Computed values

CaC2-type barium peroxide; GGA-PBEsol; static εr: 15.9; vs measured: static permittivity 10.7 (298 K, at 2 MHz)
ordered Al0.5In0.5N (#115); r²SCAN; static εr: 10.1